Formula	Symmetry	Case	Method	Result
Ca3BN3	P63/m	-	r²SCAN	rms displacement along one axis at 298 K (Ca) 0.080 Å; rms displacement along one axis at 298 K (B) 0.076 Å; rms displacement along one axis at 298 K (N) 0.081 Å
Na2Ho2B2TeO10	P21/c	at 600 K	r²SCAN	frequency below which heat is carried in 100 nm grains (50%) 62 cm-1; frequency below which heat is carried in 100 nm grains (90%) 417 cm-1
Al2O6Se	Pnnm	300 K	r²SCAN	median free path (heat carriers) 70 nm; median speed (heat carriers) 4.6 km/s; median lifetime (heat carriers) 13 ps
La2CoCrO6	P21/c	-	r2SCAN+U	mean on site force constant (La) 183 N/m; mean on site force constant (Co) 402 N/m; mean on site force constant (Cr) 352 N/m; mean on site force constant (O) 181 N/m
KO8PrSe2	P21/c	-	r²SCAN	rms displacement at 298 K (K, a) 0.129 Å; rms displacement at 298 K (K, b) 0.133 Å; rms displacement at 298 K (K, c) 0.135 Å; rms displacement at 298 K (Pr, a) 0.092 Å; rms displacement at 298 K (Pr, b) 0.078 Å; rms displacement at 298 K (Pr, c) 0.078 Å
IO4PPb2	P21/c	-	r²SCAN	strongest infrared line 964 cm-1; strongest infrared line's intensity 1186 km/mol; total infrared intensity 5989 km/mol; highest polar longitudinal frequency 1088 cm-1
Mo2TeSe3	P-6m2	-	r2SCAN and r2SCAN+rVV10	highest polar longitudinal frequency 349 cm-1
B6O18Sr7Zr	R-3	-	r²SCAN	bulk modulus 45 GPa